First-principles data

AgPbBi (C2/m) by MACE-MPA-0 (machine-learned potential) => enthalpy of formation 0.05 eV atom⁻¹
KCsTe (R3̄m) by PBEsol => calculated smallest direct gap 2.125 eV
Mg3HgTe4 (Cmmm) by LDA => mean density of states in a window of roughly ±0.2 eV centred on EF 0.270 states/eV per atom
BiSbGeO₅ (Cm), +1.6% uniaxial strain parallel to [001] by r2SCAN => strain energy 1.371 meV atom⁻¹, axial stress under uniaxial loading (tensile positive) 1.809 GPa